First-principles data

r²SCAN gives orthorhombic BaNd$_{2}$O$_{4}$ (Pnma) a calculated density of 6.76 g/cc and an energy above the convex hull of competing phases of -21 meV per atom.
r²SCAN predicts that Mg2CdWO6 (P21) has a calculated density of 6.77 g/cc, an energy above the convex hull of competing phases of 51 meV per atom and a cohesive energy E$_{c}$ of 5.34 eV/atom.